Simulation summary

Compound  Symmetry  Case  Functional  Remark  Result
Ru/TiN(100) (single adatom, bare surface)  -  -  transition-state theory on rev-vdW-DF2 with r²SCAN+rVV10's prefactor  the same calculation in r2SCAN+rVV10 missed its lab check on barriers  per-path rate constant for hopping in the lowest-barrier direction at 25 °C 7.8e+06 s⁻¹; per-path rate constant for hopping in the lowest-barrier direction at 100 °C 9.2e+07 s⁻¹; per-path rate constant for hopping in the lowest-barrier direction at 250 °C 1.5e+09 s⁻¹; per-path rate constant for hopping in the lowest-barrier direction at 400 °C 7.4e+09 s⁻¹
ZrSiO4  I41/amd  vacancy of O, charge -1, spin 1/2, about Cs symmetry, nucleus: O with 1 Si at 1.63 Å and 2 Zr at 2.14 to 2.26 Å, 3.98 Å from the atom with the most spin, mean of 2 alike  PBEsol on HSE06 geometries  -  ¹⁷O isotropic hyperfine coupling constant -11.0 MHz; ¹⁷O axial hyperfine parameter b with A∥ = a + 2b -0.94 MHz; spin-up minus spin-down electron count in the atom's Voronoi cell 0.019 electrons
amorphous Ga2O3  -  O atom (neighbours Ga at 1.86 Å (which has 4 O), Ga at 1.89 Å (4 O), Ga at 1.93 Å (4 O); 1.45 Å from the defect) at an O vacancy (charge +1; the missing O was bonded to 3 Ga; nearest metals Ga at 1.7 Å, Ga at 1.8 Å, Ga at 2.1 Å, Ga at 3.1 Å and Ga at 3.1 Å)  LAK on r²SCAN geometries  a learned potential made the glass; this form is never the stable one in HSE06  s-orbital spin population in the atom's PAW sphere 0.016 electrons; p-projected spin density integrated over the atomic PAW sphere 0.069 electrons
O3 adsorbed on Ru(0001) bearing a monolayer H overlayer in fcc hollows  -  coverage 0.99 per nm², reacted: split into O2H2 (with H2 from the surface, on Ru) and O (on Ru), 1 O-O bond opened  rev-vdW-DF2  not checked against measurements; other products may be lower  reaction energy for chemisorption from the gas, with reaction at the surface (negative = exothermic) -4.66 eV
reaction Al(CH3CH(CH2)CH3)(Cp)* → Al(Cp)* + CH3CH(CH2)CH3* on Al-terminated γ-TiAl(110)  -  -  harmonic transition-state theory on optB88-vdW//rev-vdW-DF2  the same calculation in rev-vdW-DF2 missed its lab check on barriers; no saddle, as the path falls straight to the products  log10 k_fwd (s⁻¹) at 200 °C 12.2; log10 k_fwd (s⁻¹) at 300 °C 12.3; log10 k_fwd (s⁻¹) at 400 °C 12.3; log10 kb (s⁻¹ per site, unit coverages) at 300 °C 11.7
wurtzite AlN with Sb on 16.7% of the cation sites  -  stress-free, one quasi-random Al40Sb8N48 cell  PBEsol  the same calculation in r2SCAN+rVV10 missed its lab check; the gap is narrow, which makes responses unsure  ε∞ perpendicular to c 6.97; extraordinary component of the high-frequency dielectric tensor, E ∥ c 8.29
tetragonal MoSi2  I4/mmm, no. 139  vacancy-mediated migration of Al, occupying the Si lattice site, associated with a missing Si atom  r²SCAN  not checked against measurements; activation energies built on it missed their lab check  in-plane migration barrier, (001) plane 0.56 eV; upper bound on the 3D migration barrier 1.94 eV; energy of the highest solute–vacancy exchange transition state above the lowest-energy solute–vacancy pair 0.51 eV
GaN  -  Mg_Ga–V_N complex, charge +2, atom: Ga with 3 N at 1.87 Å, 2.3 Å from the defect  r²SCAN  -  net Bader charge on Ga in the ground state 1.47 e; Δq_Bader(Ga) relative to the pristine bulk -0.14 e
loss of one O atom from adsorbed PFO to the Mo(110) surface, leaving PF* and O*  -  -  optB88-vdW//rev-vdW-DF2  not checked against measurements  ΔrE for separately adsorbed species -1.46 eV
gas-phase ion-pair formation e⁻ + Sn(OMe)3 → Sn(OMe)2⁻ + OCH3⁺ (rearranged) + e⁻  -  -  CCSD(T)//ωB97X-D3(BJ)  not checked against measurements  thermodynamic energy threshold E_thr at 0 K 7.70 eV
bare amorphous HfO2  -  reaction Hf* + 4 Hhfac(g) → Hf vacancy holding 4 H + Hf(hfac)4(g) at a top Hf atom (originally bonded to 5 O), 1.19 nm² cell  rev-vdW-DF2//r²SCAN+rVV10  r2SCAN+rVV10 missed its lab check on which materials etch; one patch of a glass that a learned potential made  energy change of the overall reaction per etched atom -4.04 eV
gas-phase dissociation AlCl(OSiH3)⁺ → AlCl + SiH3O⁺ (rearranged)  -  -  ωB97M-V//ωB97X-D3(BJ)  not checked against measurements  ΔE_diss(0 K) 2.26 eV
Si0.5Ge0.5(100)-(2×1), with one H on each dimer atom  -  etch step (*Ge)2(*SiH)GeH + NF2(g) → (*Ge)2(*SiH)Ge• + NHF2(g) (NF2• taking H), 1.22 nm² cell  r²SCAN+rVV10  not checked against measurements; one random arrangement of the alloy  reactant adsorption energy (negative if bound) -0.15 eV; ΔE (separated reactants → separated products) -0.06 eV; relative energy of the adsorbed product state (separated reactants = 0) -0.34 eV; desorption energy E_des of the volatile product 0.28 eV
the gas-phase dissociation ZnCl2(CO)⁺ → ZnCl(CO) + Cl⁺  -  -  ωB97M-V//ωB97X-D3(BJ)  not checked against measurements; a ligand is only loosely held, with no true bond  ΔE_diss(0 K) 6.82 eV
gaseous O2  -  name: oxygen  PBE0-D3(BJ)//ωB97X-D3(BJ)  not checked against measurements  vertical ionization potential 12.87 eV; vertical detachment energy of the anion 0.79 eV
bare platinum(111)  -  MoCl5 adsorbed on a full inhibitor layer of aniline (bound by aniline → aniline*; 1.8 per nm²), less one molecule per cell,, A = 1.67 nm², P = 10 Pa  transition-state theory on optB88-vdW//r²SCAN+rVV10  not checked against measurements; with estimated vibrations  log10 of the equilibrium fractional coverage by the intact molecule at 400 °C, ignoring reactions 0.0
gas-phase abstraction Rh(cod)Cp + H → Rh(cyclo[CH2CH2CHCHCH2CHCHCH])Cp + H2  -  cod: 1,5-cyclooctadiene  ωB97M-V//ωB97X-D3(BJ)  this method missed its lab check on transition metals' reaction enthalpies  ΔH of reaction at 298 K -60.0 kJ/mol; free enthalpy of reaction ΔrG at 100 °C and 1 bar -70.2 kJ/mol; free enthalpy of reaction ΔrG at 200 °C and 1 bar -73.2 kJ/mol; free enthalpy of reaction ΔrG at 300 °C and 1 bar -76.4 kJ/mol; free enthalpy of reaction ΔrG at 400 °C and 1 bar -79.6 kJ/mol
SiF4 adsorbed on the Si-terminated NbSi2(10-12) surface  -  -  detailed balance with unit sticking on r²SCAN+rVV10//rev-vdW-DF2  the same calculation in rev-vdW-DF2 missed its lab check on binding energies  log10(kd/s⁻¹) for desorption at 200 °C 12.5; log10(kd/s⁻¹) for desorption at 300 °C 12.8; log10(kd/s⁻¹) for desorption at 400 °C 13.0
orthorhombic ZrSi  Cmcm, no. 63  Si excess of 0.2 at.%  r²SCAN + dilute-defect thermodynamics  this method missed its lab check on diffusion in compounds; a lower path may exist  apparent activation energy for a-axis diffusion by the Zr vacancy mechanism at 300 °C, vacancy formation plus migration 3.97 eV; total effective activation energy Qa for diffusion parallel to the a axis by the Si antisite/vacancy defect pair at 300 °C, sum of formation and migration terms 3.14 eV; apparent activation energy of a-axis diffusion by the Zr interstitial mechanism at 300 °C, including defect formation and migration 11.26 eV
the gas-phase ion-pair formation e⁻ + Ti(OMe)4(OH2) → Ti(OMe)3(OH2)⁺ + OCH3⁻ + e⁻  -  -  PBE0-D3(BJ)//ωB97X-D3(BJ)  not checked against measurements  thermodynamic energy threshold E_thr at 0 K 7.64 eV
the aqueous cleavage of the Ge-O bond of GeH3-OH by HCl  -  3 further explicit waters, etchant at 1 mol/L, its parts already together, associative path  r²SCAN-D4/SMD//B3LYP-D4  this method missed its lab check  ΔG‡(25 °C, largest rise from reactants or any earlier minimum) 24.8 kJ/mol; log10 of the Eyring rate constant per bond (s⁻¹) at 25 °C and 1 M preassociated etchant 8.4
cubic In2O3  -  Si_In center, In site with S6 symmetry, charge state +1, free-carrier scattering neglected, defect concentration 1 × 10²⁰ cm⁻³  PBEsol (partly with r²SCAN force constants) + T-matrix and Boltzmann transport  the same calculation in r2SCAN missed its lab check on dopants that give free carriers; the defect's scattering is probably a little low  lattice thermal conductivity (T = 300 K, boundary mean free path Λb = 20 nm) 3.36 W m⁻¹ K⁻¹; lattice thermal conductivity (T = 300 K, boundary mean free path Λb = 100 nm) 5.58 W m⁻¹ K⁻¹; lattice thermal conductivity (T = 300 K, boundary mean free path Λb = 1000 nm) 9.37 W m⁻¹ K⁻¹
wurtzite CdS  P6_3mc, no. 186  Ge_S center  DD-RSH-CAM  a charge may not be stable  (2+/+) CTL above the VBM 1.46 eV; (2+/+) CTL below the CBM 1.35 eV; (+/0) CTL above the VBM 1.59 eV; (+/0) CTL below the CBM 1.22 eV; (-/2-) CTL above the VBM 2.79 eV; (-/2-) CTL below the CBM 0.02 eV
amorphous InGaZnO_x (In/Ga/Zn molar ratio 5/1/3)  -  O atom (of a hydroxyl; neighbours Zn at 2.25 Å (which has 5 O), In at 2.33 Å (6 O), In at 2.48 Å (5 O); H at 0.969 Å; 0.97 Å from the defect) at interstitial H (charge +1; as a hydroxyl; nearest metals Zn at 2.6 Å, In at 2.8 Å, Zn at 2.8 Å, In at 2.9 Å and Ga at 3.0 Å), spectrum broadened by 1 eV, photon energies calibrated using the experimental ZnO peak  r²SCAN with half a core hole  not checked against measurements; a learned potential made the glass; includes a lasting rearrangement of the glass  O K-edge absorption intensity at the top of peak 1 of 3 (as a cross section) 0.98 Mb; cross section at the 2nd of 3 maxima in the O K-edge NEXAFS 0.99 Mb; O K-edge XANES peak cross-section (peak 3 of 3) 0.53 Mb
gas-phase dissociation HfCp2(OMe)⁻ → HfCp(OMe) + Cp⁻  -  -  ωB97M-V//ωB97X-D3(BJ)  not checked against measurements; spin-contaminated; more diffuse functions might bind the anion more; the ion is at best metastable  ΔE_diss(0 K) 2.49 eV
TaN  P-6m2  O migration by the interstitial mechanism  r²SCAN+rVV10 on rescaled r²SCAN geometries  not checked against measurements; a lower path may have been missed  migration barrier for 3D diffusion without ZPE correction 5.03 eV; energy barrier to diffusion in 3D with zero-point vibrational energy from r2SCAN 4.97 eV
amorphous InGaZnO_x (In/Ga/Zn molar ratio 4/2/3)  -  O atom (bonded to 2 In and 2 Zn at 1.90 to 2.27 Å), quenched sample no. 1, free of defects  r²SCAN  such values missed their lab check; a learned potential made the glass; the sign means little, as η is near 1  ¹⁷O quadrupolar coupling constant C_Q -1.25 MHz; EFG asymmetry parameter η 0.93
splitting of (CH3)2NNH2* into N(CH3)2* + NH2* on the mixed hafnium/nitrogen-terminated HfN(100) surface  -  -  rev-vdW-DF2  the program warned about an electronic state  N–N separation in the transition state of the bond undergoing scission 1.72 Å; magnitude of the imaginary vibrational wavenumber at the saddle point, slab kept rigid 694 cm⁻¹; total net Bader charge of the adsorbed species in the TS geometry -0.29 e; zero-point vibrational energy correction to the forward reaction barrier -0.09 eV
reaction Rh(acac)(CO)2* → Rh(CO)2* + acac* on Al/Rh-terminated RhAl(110)  -  acac: acetylacetonate  rev-vdW-DF2  this method missed its lab check; the barrier may be too low, as DFT didn't follow the whole path  forward activation barrier from the adsorbed reactant 0.41 eV; transition-state level on the energy profile, with the gas-phase reactant as zero -2.36 eV
reaction of H3O⁺(aq) with the GeO2 model cluster GeCl2(OH)-OGeH3 that hydrolyzes the Ge–O bond  -  3 extra explicit H2O, [etchant] = 1 M, associative pathway  ωB97M-V/SMD//B3LYP-D4  this method missed its lab check; the change with temperature is unreliable  ΔG‡(80 °C, largest rise from reactants or any earlier minimum) 70.0 kJ/mol; log10 of the Eyring rate constant per bond (s⁻¹) at 80 °C and 1 M etchant 2.5; ΔG‡(160 °C, largest rise from reactants or any earlier minimum) 87.4 kJ/mol; log10 of the Eyring rate constant per bond (s⁻¹) at 160 °C and 1 M etchant 2.4
SiClCH2CHCH2* → CH2CHCH2* + SiCl* reaction on silicon-terminated MnP-type RhSi(011) (axes b < a < c)  -  -  optB88-vdW//rev-vdW-DF2  the same calculation in rev-vdW-DF2 missed its lab check  forward activation barrier from the adsorbed reactant 0.60 eV
gas-phase reaction cyclo[C(CH3)CH2CH2CH2CH2CH] → cyclo[C(CH3)CHCH2CH2CH2CH] + H  -  -  a collision-limit estimate on CCSD(T)//PBE0-D3(BJ) with Lindemann falloff  not checked against measurements  log10 of the upper-bound first-order rate constant (s⁻¹) at 300 °C under 100 Pa of N2 -14.9